Relaxed structures from a DFT study of these cases:
- a Si vacancy with added 2 H near the interface of SiO2 on Si0.75Ge0.25(001) strained to Si
- a Si vacancy near the interface of SiO2 on Si0.75Ge0.25(001) strained to Si

They can include metastable forms and reference structures, such as a clean host or a free molecule. Learned potentials proposed many of the starting structures, and made any amorphous part.

A periodic cell (Ge20H8O69Si112, charge -2), relaxed in r2SCAN:
209
Lattice="10.8886 0 0 0 10.8886 0 0.5327 0.1803 30.2467" pbc="T T T"
O 2.817 8.202 0.134
O 8.331 2.711 0.232
Si 4.407 4.125 0.645
Si 1.66 7.109 0.591
Si 3.936 9.325 0.626
Si 1.284 1.294 0.711
Si 9.147 9.113 0.745
Si 7.252 1.573 0.762
Si 9.44 3.784 0.832
Si 7.456 7.389 0.755
Si 2.815 5.424 1.845
Si 5.583 8.214 1.938
Si 2.828 0.048 1.964
Si 8.324 5.53 1.957
Si 0.102 8.212 1.958
Si 5.689 2.778 2.054
Si 8.295 10.859 2.093
Si 0.046 2.618 2.176
Si 4.22 1.41 3.321
Si 1.505 4.08 3.318
Si 4.209 6.785 3.259
Si 1.474 9.561 3.341
Si 7.008 4.16 3.398
Si 9.707 6.811 3.362
Si 6.856 9.56 3.407
Si 9.617 1.286 3.521
Si 2.884 2.768 4.706
Ge 5.542 5.457 4.747
Si 2.874 8.181 4.654
Si 8.307 8.191 4.7
Ge 5.516 0.035 4.789
Si 8.318 2.766 4.784
Ge 0.144 5.426 4.756
Ge 0.131 10.828 4.842
Ge 1.53 1.405 6.149
Ge 1.541 6.845 6.133
Ge 6.962 6.85 6.144
Si 4.162 9.51 6.138
Ge 6.937 1.421 6.184
Si 4.197 4.085 6.158
Si 9.67 4.076 6.178
Si 9.615 9.477 6.186
Si 0.139 2.744 7.549
Si 8.313 5.44 7.531
Si 2.877 5.454 7.542
Si 5.558 8.205 7.52
Si 11.006 8.161 7.536
Si 2.855 10.884 7.534
Si 8.302 10.889 7.544
Si 5.557 2.772 7.56
Si 4.196 1.389 8.881
Si 9.644 1.392 8.895
Si 1.523 4.077 8.902
Si 6.955 4.099 8.917
Si 4.229 6.833 8.897
Si 9.662 6.798 8.898
Si 1.483 9.528 8.888
Si 6.924 9.54 8.9
Si 8.289 8.163 10.235
Si 2.898 2.75 10.286
Si 8.327 2.762 10.292
Ge 11.003 5.392 10.288
Ge 5.594 5.473 10.314
Si 2.874 8.202 10.25
Ge 5.538 10.919 10.283
Ge 11.006 10.904 10.28
Ge 1.548 6.799 11.642
Si 9.615 9.506 11.608
Ge 1.543 1.387 11.702
Ge 6.911 1.436 11.706
Si 4.238 4.083 11.708
Si 9.626 4.089 11.743
Si 4.169 9.564 11.684
Ge 7.047 6.791 11.759
Si 10.949 8.109 12.921
Si 5.567 8.222 12.984
Si 8.243 10.834 12.986
Si 11.055 2.756 13.062
Si 2.897 5.422 13.082
Si 5.576 2.811 13.179
Si 8.538 5.558 13.22
Si 2.85 10.887 13.151
H 9.938 7.057 13.461
Si 9.623 1.305 14.253
Si 1.398 9.374 14.307
Si 7.084 4.178 14.448
Si 4.264 6.891 14.368
Si 6.833 9.576 14.414
Si 4.184 1.448 14.54
Si 1.498 4.13 14.481
H 8.874 7.271 15.145
Si 10.891 10.723 15.563
Si 8.427 2.687 15.719
Ge 10.924 5.572 15.724
Si 2.757 8.094 15.716
Ge 5.787 5.711 15.8
Si 3.016 2.989 15.918
Si 8.122 8.306 15.885
Ge 5.562 10.959 15.913
O 1.084 0.82 16.307
Si 10.184 3.656 16.955
Si 7.336 1.186 17.142
Si 4.226 4.595 17.063
Si 1.772 6.426 17.11
Si 3.919 9.603 17.055
Si 9.411 9.761 17.097
Si 0.831 1.978 17.416
O 2.354 2.568 17.424
Ge 6.848 7.177 17.525
O 3.095 5.608 17.694
O 8.405 10.941 17.683
H 3.004 10.523 17.787
H 9.715 3.924 18.338
O 5.048 3.959 18.329
O 10.034 8.971 18.407
O 6.837 2.002 18.478
O 1.125 7.151 18.453
Si 5.261 8.553 18.605
O 0.381 1.189 18.775
Si 6.346 3.409 19.094
Si 10.655 7.657 19.135
O 7.565 4.483 19.168
O 9.574 6.436 19.199
Si 7.994 6.052 19.355
O 5.893 9.837 19.462
O 4.66 7.564 19.794
Si 10.936 1.232 20.337
O 5.855 3.13 20.606
O 11.051 8.13 20.647
O 9.341 1.171 20.699
O 0.657 2.603 20.92
Si 5.625 10.416 20.945
O 4.643 0.807 21.022
O 7.72 6.361 20.959
O 0.703 10.781 20.999
O 3.257 2.997 21.229
Si 4.717 2.368 21.444
Si 4.529 7.704 21.393
O 1.579 4.978 21.642
Si 10.93 9.427 21.592
O 7.034 10.899 21.558
Si 8.594 0.249 21.809
Si 1.779 3.356 21.784
O 3.01 7.311 21.799
O 4.923 9.227 21.814
O 9.347 9.705 21.855
O 5.494 6.697 22.212
Si 6.998 6.141 22.385
Si 2.309 6.081 22.569
O 6.985 4.582 22.861
O 5.197 2.556 22.99
O 0.768 9.144 23.007
O 8.737 0.962 23.253
O 1.543 2.837 23.299
O 3.461 5.251 23.354
O 7.689 6.988 23.593
O 1.308 6.667 23.694
Si 6.204 3.522 23.811
H 2.018 3.252 24.025
Si 0.647 8.056 24.183
O 10.002 7.758 24.512
Si 8.091 1.218 24.698
O 7.211 2.576 24.654
O 5.35 4.379 24.895
Si 3.927 5.13 24.882
Si 8.558 7.23 24.93
O 7.184 10.817 25.136
O 1.353 8.617 25.51
O 2.763 4.213 25.554
O 4.044 6.587 25.56
O 9.32 1.451 25.727
O 8.697 5.824 25.742
O 7.933 8.375 25.906
O 5.422 8.855 25.948
Si 6.872 9.577 26.143
H 2.819 10.602 26.069
O 0.754 2.706 26.384
Si 4.537 7.679 26.65
Si 2.133 9.445 26.654
Si 2.031 3.582 26.846
Si 10.148 2.247 26.855
O 9.346 3.621 27.198
Si 8.958 5.2 27.214
O 3.239 8.414 27.285
O 3.105 2.631 27.585
O 5.27 4.178 27.649
O 6.92 10.21 27.64
O 1.621 4.806 27.806
O 5.402 6.857 27.757
O 1.081 9.977 27.765
O 10.174 6.042 27.909
O 5.366 1.47 27.964
O 10.337 1.202 28.084
O 7.594 5.366 28.057
Si 4.561 2.841 28.255
Si 6.012 5.465 28.332
Si 6.149 0.255 28.718
Si 0.571 5.551 28.781
Si 11.016 10.789 28.793
O 9.912 9.768 29.405
O 1.372 6.756 29.498
O 5.097 10.213 29.522
H 7.707 7.345 29.562
O 7.219 0.957 29.692
O 4.423 3.135 29.839
O 10.906 4.469 29.832
O 5.756 5.385 29.933
H 2.342 2.429 29.978
O 0.967 0.373 30.081

A periodic cell (Ge20H8O69Si112, charge -2), relaxed in r2SCAN:
209
Lattice="10.8886 0 0 0 10.8886 0 0.5327 0.1803 30.2467" pbc="T T T"
O 2.822 8.201 0.135
O 8.335 2.71 0.234
Si 4.407 4.125 0.645
Si 1.663 7.109 0.592
Si 3.942 9.323 0.625
Si 1.289 1.292 0.714
Si 9.151 9.113 0.746
Si 7.255 1.572 0.763
Si 9.445 3.784 0.831
Si 7.459 7.388 0.757
Si 2.814 5.423 1.848
Si 5.585 8.211 1.941
Si 2.833 0.045 1.966
Si 8.327 5.529 1.959
Si 0.105 8.211 1.96
Si 5.691 2.778 2.053
Si 8.295 10.857 2.095
Si 0.048 2.616 2.177
Si 4.221 1.409 3.323
Si 1.504 4.078 3.321
Si 4.209 6.783 3.262
Si 1.478 9.56 3.344
Si 7.009 4.159 3.399
Si 9.709 6.81 3.365
Si 6.857 9.557 3.41
Si 9.617 1.285 3.522
Si 2.881 2.764 4.709
Ge 5.542 5.455 4.748
Si 2.875 8.178 4.661
Si 8.306 8.187 4.703
Ge 5.512 0.029 4.792
Si 8.317 2.764 4.786
Ge 0.142 5.421 4.762
Ge 0.131 10.827 4.844
Ge 1.537 6.841 6.137
Ge 6.958 6.848 6.148
Si 4.161 9.507 6.149
Ge 1.528 1.402 6.157
Ge 6.935 1.416 6.181
Si 4.194 4.083 6.156
Si 9.668 4.07 6.186
Si 9.616 9.472 6.187
Si 2.874 5.45 7.542
Si 8.311 5.439 7.532
Si 5.556 8.202 7.533
Si 11.007 8.159 7.546
Si 2.846 10.877 7.545
Si 8.297 10.88 7.539
Si 0.134 2.735 7.562
Si 5.548 2.763 7.556
Si 4.19 1.385 8.886
Si 9.65 1.355 8.899
Si 1.519 4.08 8.906
Si 6.946 4.091 8.906
Si 4.206 6.842 8.903
Si 9.655 6.797 8.903
Si 1.481 9.519 8.908
Si 6.926 9.542 8.909
Si 8.312 8.184 10.247
Si 2.885 2.743 10.288
Si 8.299 2.716 10.262
Ge 11.024 5.42 10.295
Ge 5.566 5.457 10.294
Si 2.853 8.191 10.287
Ge 10.976 10.85 10.316
Ge 5.526 10.912 10.29
Ge 1.536 1.359 11.689
Ge 6.909 1.413 11.72
Si 9.639 4.033 11.657
Si 4.22 4.084 11.711
Ge 6.972 6.843 11.699
Ge 1.469 6.868 11.72
Si 9.644 9.434 11.71
Si 4.165 9.563 11.704
Si 11.022 2.716 13.034
Si 8.356 5.428 13.034
Si 5.582 8.266 13.031
Si 8.227 10.802 13.003
Si 2.894 5.468 13.062
Si 10.784 7.962 13.148
Si 5.574 2.817 13.175
Si 2.844 10.887 13.161
H 9.446 6.41 13.519
Si 9.619 1.275 14.257
Si 1.354 9.376 14.25
Si 1.529 4.073 14.391
Si 4.269 6.899 14.38
Si 4.193 1.447 14.536
Si 7.029 4.189 14.514
Si 6.928 9.509 14.509
H 10.092 6.276 15.443
Si 10.878 10.69 15.583
Si 8.384 2.649 15.703
Si 8.415 8.1 15.668
Si 2.766 8.161 15.681
Si 3.025 3 15.909
Ge 5.798 5.781 15.856
Ge 5.559 10.931 15.895
Ge 11.141 5.295 15.964
O 1.094 0.79 16.312
Si 9.318 9.702 17.035
Si 7.292 1.159 17.147
Si 10.089 3.506 17.061
Si 4.224 4.624 17.063
Si 3.929 9.613 17.079
Si 1.842 6.564 17.151
Si 0.847 1.92 17.435
O 2.33 2.594 17.403
Ge 6.979 7.292 17.452
O 3.089 5.643 17.699
O 8.372 10.927 17.666
H 3.005 10.518 17.819
O 5.006 3.946 18.33
H 9.66 3.813 18.444
O 9.96 8.975 18.398
O 6.825 2.018 18.469
O 1.119 7.244 18.453
Si 5.327 8.565 18.587
O 0.445 1.15 18.81
Si 6.326 3.425 19.083
O 7.532 4.514 19.127
Si 10.615 7.692 19.131
O 9.596 6.416 19.181
Si 7.99 6.08 19.323
O 5.912 9.866 19.456
O 4.724 7.565 19.773
Si 10.955 1.224 20.361
O 5.854 3.149 20.602
O 11.017 8.149 20.647
O 9.354 1.167 20.694
O 0.66 2.609 20.929
O 7.745 6.36 20.945
Si 5.635 10.429 20.94
O 4.65 0.819 21.023
O 0.711 10.785 21.048
O 3.261 2.997 21.239
Si 4.727 2.378 21.447
Si 4.561 7.705 21.37
O 1.594 4.984 21.636
Si 10.92 9.429 21.615
O 7.037 10.919 21.564
Si 8.597 0.264 21.814
Si 1.785 3.362 21.79
O 3.04 7.302 21.765
O 4.934 9.231 21.799
O 9.342 9.718 21.888
O 5.521 6.705 22.205
Si 7.025 6.144 22.372
Si 2.338 6.085 22.555
O 7.005 4.587 22.86
O 5.214 2.567 22.99
O 0.766 9.13 23.02
O 8.742 0.997 23.248
O 1.543 2.853 23.307
O 3.487 5.252 23.343
O 7.718 6.99 23.583
O 1.349 6.669 23.691
Si 6.22 3.534 23.813
H 2.021 3.267 24.032
Si 0.668 8.041 24.195
O 10.032 7.718 24.537
Si 8.1 1.231 24.698
O 7.218 2.588 24.667
O 5.364 4.391 24.895
Si 3.94 5.137 24.876
Si 8.57 7.223 24.931
O 7.198 10.823 25.129
O 2.773 4.223 25.549
O 1.375 8.61 25.518
O 4.052 6.596 25.554
O 9.333 1.453 25.726
O 8.679 5.818 25.751
O 7.951 8.383 25.893
O 5.438 8.856 25.941
Si 6.887 9.582 26.135
H 2.828 10.605 26.078
O 0.764 2.712 26.38
Si 4.553 7.682 26.645
Si 2.149 9.444 26.662
Si 2.041 3.589 26.841
Si 10.161 2.249 26.855
O 9.355 3.619 27.202
Si 8.961 5.196 27.22
O 3.261 8.419 27.291
O 3.115 2.635 27.578
O 5.283 4.175 27.65
O 6.93 10.213 27.634
O 5.422 6.855 27.747
O 1.63 4.809 27.806
O 1.093 9.97 27.772
O 10.181 6.042 27.903
O 5.37 1.467 27.966
O 10.352 1.2 28.081
O 7.605 5.357 28.078
Si 4.568 2.84 28.254
Si 6.021 5.463 28.334
Si 6.157 0.252 28.715
Si 0.576 5.552 28.779
Si 11.025 10.785 28.794
O 9.917 9.769 29.406
O 1.375 6.757 29.498
O 5.108 10.207 29.522
H 7.709 7.345 29.565
O 7.226 0.956 29.691
O 4.425 3.136 29.838
O 10.909 4.47 29.831
O 5.751 5.39 29.934
H 2.347 2.426 29.98
O 0.972 0.37 30.085

A periodic cell (Ge20H8O69Si112, charge -1, net moment 1 μB), relaxed in r2SCAN:
209
Lattice="10.8886 0 0 0 10.8886 0 0.5327 0.1803 30.2467" pbc="T T T"
O 2.821 8.197 0.14
O 8.334 2.708 0.236
Si 4.406 4.118 0.635
Si 1.662 7.104 0.587
Si 3.941 9.32 0.622
Si 1.285 1.284 0.706
Si 7.457 7.38 0.749
Si 9.148 9.105 0.738
Si 7.255 1.567 0.754
Si 9.446 3.78 0.829
Si 2.816 5.418 1.84
Si 5.586 8.206 1.933
Si 2.832 0.041 1.96
Si 5.689 2.772 2.045
Si 8.325 5.525 1.955
Si 0.102 8.206 1.954
Si 8.297 10.851 2.085
Si 0.051 2.612 2.172
Si 4.221 1.405 3.313
Si 1.506 4.075 3.312
Si 4.21 6.778 3.252
Si 1.476 9.555 3.334
Si 7.006 4.152 3.389
Si 9.707 6.807 3.358
Si 6.859 9.552 3.399
Si 9.618 1.279 3.512
Si 2.877 8.175 4.646
Si 2.883 2.761 4.699
Ge 0.144 5.419 4.75
Ge 5.54 5.448 4.737
Si 8.308 8.184 4.695
Si 8.316 2.758 4.772
Ge 0.132 10.822 4.833
Ge 5.515 10.914 4.778
Ge 1.53 1.398 6.141
Si 4.196 4.077 6.147
Ge 1.541 6.838 6.122
Ge 6.958 6.839 6.133
Si 4.163 9.504 6.13
Ge 6.935 1.411 6.169
Si 9.667 4.067 6.167
Si 9.619 9.471 6.177
Si 0.136 2.737 7.538
Si 5.551 2.757 7.545
Si 2.872 5.446 7.529
Si 8.307 5.428 7.519
Si 5.559 8.197 7.509
Si 11.014 8.158 7.531
Si 2.856 10.877 7.524
Si 8.299 10.876 7.527
Si 4.192 1.381 8.876
Si 9.646 1.371 8.875
Si 1.519 4.072 8.89
Si 6.947 4.081 8.9
Si 4.219 6.831 8.88
Si 9.659 6.791 8.876
Si 1.493 9.523 8.886
Si 6.923 9.534 8.888
Si 8.304 8.163 10.215
Si 2.887 2.743 10.275
Si 8.299 2.712 10.263
Ge 5.56 5.442 10.284
Ge 11.007 5.402 10.271
Si 2.888 8.203 10.253
Ge 5.534 10.906 10.273
Ge 11.011 10.899 10.271
Ge 1.558 6.793 11.635
Si 9.608 9.517 11.6
Ge 1.54 1.389 11.701
Ge 6.899 1.402 11.718
Si 9.654 4.015 11.663
Si 4.212 4.072 11.71
Ge 6.965 6.832 11.681
Si 4.186 9.562 11.699
Si 11.044 8.209 12.886
Si 8.258 5.324 13.003
Si 5.583 8.237 13.027
Si 8.236 10.806 13.003
Si 11.042 2.741 13.074
Si 2.893 5.431 13.092
Si 2.873 10.91 13.144
Si 5.532 2.773 13.169
H 10.223 7.386 13.8
H 9.142 6.119 13.879
Si 9.617 1.284 14.258
Si 1.452 9.446 14.328
Si 4.27 6.883 14.382
Si 6.969 4.104 14.518
Si 1.457 4.161 14.473
Si 6.962 9.463 14.48
Si 4.178 1.431 14.567
Si 10.887 10.729 15.6
Si 8.409 2.655 15.723
Si 2.784 8.12 15.722
Ge 10.925 5.567 15.844
Si 8.379 8.118 15.842
Si 2.993 3.012 15.946
Ge 5.783 5.741 15.852
Ge 5.603 10.904 15.904
O 1.067 0.872 16.306
Si 10.119 3.645 17.002
Si 4.211 4.615 17.095
Si 3.957 9.599 17.077
Si 9.395 9.73 17.116
Si 7.325 1.163 17.163
Si 1.783 6.509 17.155
Si 0.81 1.996 17.446
O 2.324 2.608 17.444
Ge 6.942 7.209 17.51
O 3.067 5.627 17.706
O 8.401 10.929 17.691
H 3.035 10.535 17.781
H 9.636 3.9 18.376
O 5.024 3.964 18.352
O 6.814 2.009 18.469
O 1.13 7.215 18.486
O 10.018 8.991 18.458
Si 5.32 8.556 18.618
O 0.361 1.191 18.784
Si 6.329 3.409 19.111
O 7.549 4.483 19.17
O 9.59 6.429 19.211
Si 10.643 7.677 19.181
Si 8.004 6.045 19.373
O 5.917 9.853 19.47
O 4.722 7.549 19.786
Si 10.929 1.234 20.355
O 5.849 3.12 20.618
O 9.335 1.177 20.711
O 11.037 8.132 20.694
O 0.659 2.609 20.913
O 4.641 0.801 21.033
O 7.736 6.349 20.972
Si 5.632 10.417 20.96
O 0.701 10.784 21.006
O 3.255 2.989 21.241
Si 4.551 7.689 21.388
Si 4.713 2.36 21.465
O 1.583 4.98 21.633
Si 10.928 9.44 21.629
O 7.034 10.907 21.579
Si 8.592 0.263 21.834
Si 1.776 3.359 21.79
O 3.027 7.297 21.763
O 4.932 9.214 21.808
O 9.348 9.722 21.89
O 5.508 6.685 22.215
Si 7.01 6.128 22.4
Si 2.318 6.084 22.558
O 6.993 4.569 22.872
O 5.199 2.55 23.006
O 0.777 9.168 23.037
O 8.735 0.994 23.266
O 1.525 2.843 23.301
O 3.464 5.254 23.349
O 7.698 6.981 23.602
O 1.323 6.683 23.678
Si 6.204 3.519 23.829
H 1.998 3.252 24.033
Si 0.657 8.058 24.196
O 10.012 7.749 24.512
Si 8.088 1.223 24.716
O 7.201 2.577 24.685
O 5.347 4.388 24.899
Si 3.921 5.133 24.881
Si 8.569 7.225 24.938
O 7.189 10.81 25.134
O 2.758 4.212 25.547
O 1.359 8.598 25.532
O 4.033 6.589 25.563
O 9.317 1.444 25.747
O 8.705 5.817 25.748
O 7.945 8.371 25.91
O 5.431 8.846 25.941
Si 6.879 9.57 26.14
H 2.818 10.6 26.065
O 0.755 2.7 26.383
Si 4.541 7.678 26.649
Si 2.142 9.444 26.662
Si 2.032 3.578 26.841
Si 10.153 2.245 26.865
O 9.354 3.618 27.214
Si 8.962 5.196 27.221
O 3.255 8.422 27.296
O 3.108 2.627 27.579
O 5.277 4.171 27.65
O 6.923 10.202 27.639
O 1.625 4.8 27.807
O 5.407 6.852 27.754
O 1.095 9.977 27.777
O 10.176 6.041 27.917
O 5.368 1.464 27.964
O 10.347 1.203 28.099
O 7.598 5.363 28.065
Si 4.562 2.835 28.249
Si 6.015 5.46 28.328
Si 6.153 0.249 28.712
Si 0.576 5.548 28.779
Si 11.02 10.782 28.797
O 9.912 9.758 29.402
O 1.378 6.753 29.497
O 5.103 10.209 29.526
H 7.707 7.334 29.559
O 7.224 0.951 29.689
O 4.418 3.129 29.836
O 10.917 4.469 29.84
O 5.755 5.382 29.932
H 2.34 2.41 29.963
O 0.956 0.355 30.103

A periodic cell (Ge20H8O69Si112, charge -1, net moment 1 μB), relaxed in r2SCAN:
209
Lattice="10.8886 0 0 0 10.8886 0 0.5327 0.1803 30.2467" pbc="T T T"
O 2.816 8.203 0.137
O 8.333 2.715 0.237
Si 4.406 4.126 0.642
Si 1.657 7.108 0.586
Si 3.937 9.325 0.621
Si 1.284 1.294 0.709
Si 9.146 9.113 0.741
Si 7.253 1.575 0.759
Si 9.446 3.787 0.828
Si 7.456 7.388 0.752
Si 2.812 5.425 1.842
Si 5.583 8.213 1.935
Si 2.83 0.047 1.961
Si 8.329 5.534 1.957
Si 0.099 8.21 1.957
Si 5.69 2.78 2.051
Si 8.294 10.859 2.089
Si 0.05 2.62 2.174
Si 4.221 1.41 3.318
Si 1.506 4.08 3.317
Si 4.209 6.784 3.253
Si 1.474 9.558 3.333
Si 7.011 4.162 3.39
Si 9.706 6.813 3.371
Si 6.855 9.56 3.403
Si 9.618 1.286 3.514
Si 2.873 8.179 4.647
Si 2.884 2.767 4.705
Ge 5.545 5.457 4.735
Si 8.301 8.196 4.704
Ge 5.513 0.032 4.787
Si 8.32 2.768 4.775
Ge 0.147 5.42 4.76
Ge 0.131 10.825 4.832
Ge 1.529 1.396 6.142
Si 4.206 4.085 6.146
Ge 1.545 6.841 6.13
Ge 6.951 6.851 6.143
Si 4.154 9.509 6.134
Ge 6.937 1.426 6.17
Si 9.672 4.065 6.18
Si 9.614 9.486 6.185
Si 8.312 5.439 7.518
Si 2.892 5.451 7.532
Si 5.541 8.205 7.52
Si 11.007 8.161 7.526
Si 2.85 10.88 7.534
Si 8.299 10.904 7.538
Si 0.14 2.721 7.55
Si 5.556 2.768 7.552
Si 4.196 1.387 8.877
Si 9.649 1.375 8.92
Si 1.546 4.056 8.872
Si 6.959 4.096 8.902
Si 4.215 6.839 8.913
Si 9.659 6.798 8.88
Si 1.478 9.52 8.887
Si 6.908 9.561 8.875
Ge 11.042 5.388 10.229
Si 8.282 8.194 10.186
Si 2.899 2.738 10.287
Si 8.322 2.767 10.292
Ge 5.594 5.46 10.302
Si 2.843 8.197 10.274
Ge 10.989 10.849 10.308
Ge 5.529 10.922 10.288
Ge 1.541 1.356 11.687
Ge 6.915 1.439 11.707
Si 4.244 4.082 11.705
Si 9.674 4.109 11.689
Ge 1.48 6.807 11.668
Ge 7.025 6.848 11.697
Si 9.605 9.43 11.65
Si 4.149 9.569 11.686
Si 11.04 2.727 13.03
Si 10.678 7.826 13.005
Si 5.556 8.236 12.984
Si 8.244 10.824 12.979
Si 2.905 5.449 13.057
Si 8.637 5.709 13.074
Si 5.623 2.858 13.182
Si 2.803 10.844 13.167
Si 1.253 9.264 14.218
Si 9.622 1.295 14.254
Si 1.576 4.039 14.401
Si 7.174 4.303 14.413
Si 4.26 6.898 14.374
Si 6.834 9.577 14.415
Si 4.207 1.447 14.518
H 8.908 7.337 15.234
H 10.191 6.157 15.32
Si 10.886 10.69 15.548
Si 8.397 2.698 15.678
Si 2.739 8.155 15.666
Ge 5.809 5.74 15.804
Si 3.06 2.968 15.925
Si 8.09 8.342 15.941
Ge 5.56 10.96 15.906
Ge 0.314 5.246 15.987
O 1.126 0.754 16.283
Si 3.9 9.635 17.047
Si 7.31 1.21 17.134
Si 10.118 3.468 17.068
Si 4.252 4.607 17.063
Si 9.402 9.8 17.122
Si 1.867 6.562 17.163
Si 0.875 1.869 17.431
O 2.356 2.548 17.408
Ge 6.825 7.195 17.564
O 8.417 0.118 17.681
O 3.129 5.649 17.682
H 2.996 10.554 17.788
H 9.692 3.789 18.448
O 5.045 3.998 18.353
O 10.021 9.01 18.435
O 6.827 2.042 18.456
O 1.134 7.232 18.464
Si 5.222 8.57 18.609
O 0.46 1.084 18.793
Si 6.348 3.437 19.109
O 7.572 4.508 19.163
O 9.588 6.455 19.166
Si 10.648 7.7 19.164
Si 8.007 6.073 19.377
O 5.859 9.857 19.446
O 4.597 7.592 19.783
Si 10.988 1.196 20.356
O 5.876 3.135 20.616
O 9.388 1.145 20.69
O 11.043 8.139 20.677
O 0.701 2.595 20.876
Si 5.638 10.416 20.948
O 4.667 0.813 21.044
O 7.767 6.368 20.98
O 0.75 10.768 21.059
O 3.284 3.002 21.229
Si 4.519 7.706 21.393
Si 4.74 2.374 21.464
O 7.07 10.879 21.514
O 1.599 4.977 21.63
Si 10.955 9.423 21.653
Si 8.617 0.253 21.814
Si 1.8 3.355 21.773
O 3.007 7.316 21.821
O 4.947 9.219 21.814
O 9.378 9.717 21.914
O 5.5 6.674 22.155
Si 7.003 6.142 22.392
Si 2.318 6.07 22.582
O 7 4.584 22.864
O 5.219 2.563 23.005
O 0.802 9.114 23.052
O 8.717 1.007 23.237
O 1.541 2.827 23.278
O 3.479 5.243 23.353
O 7.648 7.002 23.611
O 1.312 6.631 23.711
Si 6.221 3.534 23.831
H 2.003 3.233 24.018
Si 0.645 8.012 24.215
O 9.988 7.72 24.479
Si 8.095 1.229 24.702
O 7.22 2.591 24.682
O 5.365 4.398 24.903
Si 3.933 5.132 24.888
Si 8.544 7.226 24.937
O 7.194 10.819 25.125
O 2.771 4.207 25.549
O 4.04 6.594 25.557
O 1.316 8.547 25.568
O 9.337 1.443 25.718
O 8.674 5.819 25.747
O 7.952 8.387 25.911
O 5.436 8.853 25.938
H 2.779 10.567 26.017
Si 6.881 9.584 26.139
O 0.759 2.707 26.377
Si 4.548 7.683 26.647
Si 2.124 9.423 26.66
Si 2.034 3.582 26.843
Si 10.155 2.245 26.851
O 9.347 3.615 27.193
Si 8.953 5.192 27.215
O 3.257 8.423 27.29
O 3.103 2.631 27.588
O 6.923 10.219 27.634
O 5.267 4.179 27.652
O 5.415 6.857 27.748
O 1.624 4.809 27.799
O 1.097 9.979 27.782
O 10.173 6.038 27.901
O 5.365 1.471 27.966
O 10.343 1.2 28.082
O 7.597 5.353 28.071
Si 4.559 2.841 28.256
Si 6.013 5.463 28.332
Si 6.151 0.258 28.715
Si 0.571 5.553 28.773
Si 11.019 10.788 28.796
O 9.912 9.766 29.404
O 1.37 6.758 29.494
O 5.103 10.21 29.522
H 7.709 7.338 29.562
O 7.22 0.959 29.692
O 4.421 3.135 29.842
O 10.91 4.471 29.829
O 5.75 5.391 29.934
H 2.342 2.423 29.971
O 0.954 0.373 30.096
